Simulation summary

MGGAC run on Sn2GaAu2 (010) surface (No. 36), 13.0 Å film finished: work function Φ = 4.48 eV
r²SCAN run on YScPt (P-62m), (10-10) surface, 12.2 Å film finished: work function Φ = 2.87 eV